intermetallic Mg₄PdCu (I422) was studied in DFT-r2SCAN, where its electrons per atom (filled shells, Pd 4d) equals 9.7, its band centre from the Fermi level (filled shells, Pd 4d) equals -3.49 eV, its electrons per atom (filled shells, Cu 3d) equals 9.9 and its band centre from the Fermi level (filled shells, Cu 3d) equals -3.21 eV.

Within r²SCAN+rVV10, rubidium plutonium tin sulfide (RbPuSnS₃) (P2₁/m) is found to have an electrons per atom (filled shells, Rb 4p) of 6.0, a band centre from the valence band top (filled shells, Rb 4p) of -11.73 eV, an electrons per atom (filled shells, Pu 6d) of 2.0, an electrons per atom (filled shells, Pu 5f) of 5.3, a band centre from the valence band top (filled shells, Pu 5f) of -0.65 eV and an electrons per atom (filled shells, Sn 5s) of 1.6.

Within DFT-r2SCAN, scandium molybdenum arsenide (Sc₆MoAs₂) (P6̄2m) is found to have an electrons per atom (filled shells, Sc 3d) of 1.8, a band centre from the Fermi level (filled shells, Sc 3d) of -1.68 eV, an electrons per atom (filled shells, Mo 4d) of 5.7, a band centre from the Fermi level (filled shells, Mo 4d) of -1.62 eV, an electrons per atom (filled shells, As 4s) of 1.6 and a band centre from the Fermi level (filled shells, As 4s) of -11.48 eV.

titanium monosilicide (Cmcm) was studied in DFT-r2SCAN, where its electrons per atom (filled shells, Ti 3d) equals 3.1, its band centre from the Fermi level (filled shells, Ti 3d) equals -2.06 eV, its electrons per atom (filled shells, Si 3p) equals 3.0 and its band centre from the Fermi level (filled shells, Si 3p) equals -4.08 eV.

Within DFT-r2SCAN, potassium iron chromium sulfide (KFeCrS₃) (P2₁/m) is found to have an electrons per atom (filled shells, K 3p) of 6.0, a band centre from the Fermi level (filled shells, K 3p) of -14.43 eV, an electrons per atom (filled shells, Fe 3d) of 6.4, a band centre from the Fermi level (filled shells, Fe 3d) of -3.49 eV, an electrons per atom (filled shells, Cr 3d) of 4.7 and a band centre from the Fermi level (filled shells, Cr 3d) of -2.76 eV.

Within DFT-r2SCAN, barium palladium antimonide (BaPd₅Sb₂) (Immm) is found to have an electrons per atom (filled shells, Sb 5p) of 3.5 and a band centre from the Fermi level (filled shells, Sb 5p) of -3.75 eV.

Within DFT-r2SCAN, LaIrGeN (P4/nmm) is found to have an electrons per atom (filled shells, Ge 4s) of 1.2, a band centre from the Fermi level (filled shells, Ge 4s) of -9.73 eV, an electrons per atom (filled shells, Ge 4p) of 2.4, a band centre from the Fermi level (filled shells, Ge 4p) of -4.51 eV, an electrons per atom (filled shells, N 2p) of 4.0 and a band centre from the Fermi level (filled shells, N 2p) of -3.43 eV.

C₁₄H₁₁Cl₂N (P2₁) was studied in r²SCAN+rVV10, where its electrons per atom (filled shells, Cl 3p) equals 5.1 and its band centre from the valence band top (filled shells, Cl 3p) equals -3.76 eV.

molybdenum manganese gallium carbide (MoMn₃Ga₂C₂) (P3m1) was studied in DFT-r2SCAN, where its electrons per atom (filled shells, Mo 4d) equals 5.2, its band centre from the Fermi level (filled shells, Mo 4d) equals -3.68 eV, its electrons per atom (filled shells, Mn 3d) equals 5.6, its band centre from the Fermi level (filled shells, Mn 3d) equals -3.05 eV, its electrons per atom (filled shells, Ga 4s) equals 1.2 and its band centre from the Fermi level (filled shells, Ga 4s) equals -6.98 eV.

intermetallic BaIn₂Sn₂ (I4/mmm) was studied in DFT-r2SCAN, where its electrons per atom (filled shells, Ba 5p) equals 6.0, its band centre from the Fermi level (filled shells, Ba 5p) equals -14.58 eV, its electrons per atom (filled shells, In 5s) equals 1.1, its band centre from the Fermi level (filled shells, In 5s) equals -6.09 eV, its electrons per atom (filled shells, In 5p) equals 2.3 and its band centre from the Fermi level (filled shells, In 5p) equals -3.37 eV.

pyrochlore Mn₂In₂O₇ was studied in r²SCAN+U, where its electrons per atom (filled shells, O 2p) equals 4.9 and its band centre from the valence band top (filled shells, O 2p) equals -2.77 eV.

Ag₂Bi₂S₃Cl₂ (P1̄) was studied in DFT-r2SCAN, where its electrons per atom (filled shells, Ag 4d) equals 9.8, its band centre from the valence band top (filled shells, Ag 4d) equals -3.01 eV, its electrons per atom (filled shells, Bi 6s) equals 1.9, its band centre from the valence band top (filled shells, Bi 6s) equals -10.19 eV, its electrons per atom (filled shells, Bi 6p) equals 2.1 and its electrons per atom (filled shells, S 3p) equals 4.7.

Tl2RhF5 (C2/c) was studied in DFT-r2SCAN, where its electrons per atom (filled shells, Tl 6s) equals 1.8, its band centre from the valence band top (filled shells, Tl 6s) equals -3.20 eV, its electrons per atom (filled shells, Tl 6p) equals 0.5, its band centre from the valence band top (filled shells, Tl 6p) equals -4.22 eV, its electrons per atom (filled shells, Rh 4d) equals 7.1 and its band centre from the valence band top (filled shells, Rh 4d) equals -2.06 eV.

Within DFT-r2SCAN, neptunium iron carbide (NpFeC₂) (Amm2) is found to have an electrons per atom (filled shells, C 2p) of 3.1 and a band centre from the Fermi level (filled shells, C 2p) of -5.01 eV.

PdTeSe (P21/m) was studied in DFT-r2SCAN, where its electrons per atom (filled shells, Pd 4d) equals 9.0, its band centre from the Fermi level (filled shells, Pd 4d) equals -3.79 eV, its electrons per atom (filled shells, Te 5s) equals 1.9, its band centre from the Fermi level (filled shells, Te 5s) equals -11.77 eV, its electrons per atom (filled shells, Te 5p) equals 4.0 and its band centre from the Fermi level (filled shells, Te 5p) equals -3.64 eV.

rubidium sodium silver antimonide (Rb₃NaAg₂Sb₂) (Pm) was studied in r²SCAN+rVV10, where its electrons per atom (filled shells, Sb 5p) equals 4.5 and its band centre from the valence band top (filled shells, Sb 5p) equals -0.89 eV.

barium yttrium plutonium sulfide (Ba₂YPuS₆) (P2₁/c) was studied in r²SCAN+rVV10, where its electrons per atom (filled shells, S 3p) equals 4.8 and its band centre from the valence band top (filled shells, S 3p) equals -1.44 eV.

intermetallic Sr₂Mg₃Ag (R3̄m) was studied in DFT-r2SCAN, where its electrons per atom (filled shells, Ag 4d) equals 9.9 and its band centre from the Fermi level (filled shells, Ag 4d) equals -4.71 eV.

BaMg2Sn2 (I4/mmm) was studied in DFT-r2SCAN, where its electrons per atom (filled shells, Ba 5p) equals 6.0, its band centre from the Fermi level (filled shells, Ba 5p) equals -14.32 eV, its electrons per atom (filled shells, Sn 5s) equals 1.6, its band centre from the Fermi level (filled shells, Sn 5s) equals -7.68 eV, its electrons per atom (filled shells, Sn 5p) equals 4.0 and its band centre from the Fermi level (filled shells, Sn 5p) equals -2.33 eV.

Within DFT-r2SCAN, sodium tin arsenide (Na₅SnAs₃) (P2₁/c) is found to have an electrons per atom (filled shells, Sn 5s) of 1.3, a band centre from the valence band top (filled shells, Sn 5s) of -7.67 eV, an electrons per atom (filled shells, Sn 5p) of 2.4, an electrons per atom (filled shells, As 4s) of 1.7, a band centre from the valence band top (filled shells, As 4s) of -9.66 eV and an electrons per atom (filled shells, As 4p) of 4.3.

Sr2Pd3Al9 (C2/c) was studied in DFT-r2SCAN, where its electrons per atom (filled shells, Pd 4d) equals 9.3, its band centre from the Fermi level (filled shells, Pd 4d) equals -4.15 eV, its electrons per atom (filled shells, Al 3p) equals 2.3 and its band centre from the Fermi level (filled shells, Al 3p) equals -3.26 eV.

Sc6Sb3TeSe2 (C2/m) was studied in DFT-r2SCAN, where its electrons per atom (filled shells, Sc 3d) equals 1.9, its band centre from the Fermi level (filled shells, Sc 3d) equals -2.89 eV, its electrons per atom (filled shells, Sb 5s) equals 1.6, its band centre from the Fermi level (filled shells, Sb 5s) equals -10.04 eV, its electrons per atom (filled shells, Sb 5p) equals 4.0 and its band centre from the Fermi level (filled shells, Sb 5p) equals -3.10 eV.

silver bismuth fluoride (AgBiF₄) (I4₁/amd) was studied in DFT-r2SCAN, where its electrons per atom (filled shells, F 2p) equals 5.6 and its band centre from the valence band top (filled shells, F 2p) equals -4.05 eV.

intermetallic BaZn₂In₂ (I4/mmm) was studied in DFT-r2SCAN, where its electrons per atom (filled shells, Ba 5p) equals 6.0, its band centre from the Fermi level (filled shells, Ba 5p) equals -13.56 eV, its electrons per atom (filled shells, Zn 3d) equals 10, its band centre from the Fermi level (filled shells, Zn 3d) equals -7.31 eV, its electrons per atom (filled shells, In 5s) equals 1.4 and its band centre from the Fermi level (filled shells, In 5s) equals -5.19 eV.

Y₃Ir₂PtIn₂Sn (Amm2) was studied in DFT-r2SCAN, where its electrons per atom (filled shells, Y 4d) equals 2.0, its band centre from the Fermi level (filled shells, Y 4d) equals -2.58 eV, its electrons per atom (filled shells, Ir 5d) equals 8.2, its band centre from the Fermi level (filled shells, Ir 5d) equals -2.34 eV, its electrons per atom (filled shells, Pt 5d) equals 9.0 and its band centre from the Fermi level (filled shells, Pt 5d) equals -3.64 eV.

Within DFT-r2SCAN, intermetallic Ca₂ScAg₃ (P4/mmm) is found to have an electrons per atom (filled shells, Sc 3d) of 1.9, a band centre from the Fermi level (filled shells, Sc 3d) of -1.68 eV, an electrons per atom (filled shells, Ag 4d) of 9.8 and a band centre from the Fermi level (filled shells, Ag 4d) of -5.16 eV.

Within r²SCAN+rVV10, Cs₂ZrBr₅Cl (I4mm) is found to have an electrons per atom (filled shells, Cs 5p) of 6.0, a band centre from the valence band top (filled shells, Cs 5p) of -6.50 eV, an electrons per atom (filled shells, Zr 4d) of 2.5, an electrons per atom (filled shells, Br 4p) of 5.5, a band centre from the valence band top (filled shells, Br 4p) of -1.32 eV and an electrons per atom (filled shells, Cl 3p) of 5.5.

Nb6VMo (I4/mmm) was studied in DFT-r2SCAN, where its electrons per atom (filled shells, Nb 4d) equals 4.3, its band centre from the Fermi level (filled shells, Nb 4d) equals -1.79 eV, its electrons per atom (filled shells, V 3d) equals 3.8, its band centre from the Fermi level (filled shells, V 3d) equals -1.42 eV, its electrons per atom (filled shells, Mo 4d) equals 5.3 and its band centre from the Fermi level (filled shells, Mo 4d) equals -1.93 eV.

Within r²SCAN+U, cobalt(III) fluoride (P4/mbm) is found to have an electrons per atom (filled shells, Co 3d) of 6.6, a band centre from the valence band top (filled shells, Co 3d) of -4.29 eV, an electrons per atom (filled shells, F 2p) of 5.7 and a band centre from the valence band top (filled shells, F 2p) of -2.16 eV.

La₅O₄(TeO₃)₂I₃ (C2/m) was studied in DFT-r2SCAN, where its electrons per atom (filled shells, La 5d) equals 1.2, its band centre from the valence band top (filled shells, La 5d) equals -2.76 eV, its electrons per atom (filled shells, La 4f) equals 0.2, its band centre from the valence band top (filled shells, La 4f) equals -1.87 eV, its electrons per atom (filled shells, Te 5s) equals 1.4 and its band centre from the valence band top (filled shells, Te 5s) equals -8.98 eV.

calcium platinum arsenide (Ca₂PtAs₂) (C2/m) was studied in DFT-r2SCAN, where its electrons per atom (filled shells, Pt 5d) equals 9.2, its band centre from the Fermi level (filled shells, Pt 5d) equals -3.76 eV, its electrons per atom (filled shells, As 4s) equals 1.7, its band centre from the Fermi level (filled shells, As 4s) equals -11.77 eV, its electrons per atom (filled shells, As 4p) equals 4.2 and its band centre from the Fermi level (filled shells, As 4p) equals -3.70 eV.

Within DFT-r2SCAN, calcium indium germanide (CaInGe) (C2/m) is found to have an electrons per atom (filled shells, Ge 4p) of 3.3 and a band centre from the Fermi level (filled shells, Ge 4p) of -2.83 eV.